Calculated properties

HSE06 gives an O_3≡Si• defect near the interface of SiO2 on the polar faces of 4H-SiC (4.6 Å into the amorphous SiO2 from interface 1, the Si face, (0001), of 4H-SiC against SiO2, total charge 0, reaction: Si• + H2O → Si-OH + H) (remark: one path at one site in one model; not checked against measurements) a ΔE_rxn of -0.45 eV.
r2SCAN gives oxygen atom at a regular site near the amorphous SiO2/amorphous InGaZnO4 interface, structural model 2 (4.2 Å into the amorphous InGaZnO4 from interface 1, total charge +1, reaction: O-H → H on another O, sought towards the channel's middle) (remark: one path at one site in one model; an end point may not be fully relaxed; not checked against measurements) a ΔE_rxn of -0.79 eV.